DFT results

[r2SCAN+rVV10] SiF4 adsorbed on the clean W(110) surface, molecular adsorption, coverage 0.88 nm⁻² (remark: partly dissociated, with a bond stretched by over 18%; at best metastable, as a reacted form is lower in r2SCAN+rVV10): shortest adsorbate–surface Si–W distance = 2.55 Å, shortest adsorbate–surface F–W distance = 2.12 Å, largest Si-F bond length change upon adsorption = 0.286 Å